Simulation summary

cubic CdIr2Se4 (cadmium iridium selenide) (Fd-3m); r²SCAN; r2SCAN-calculated ε_inf: 12.15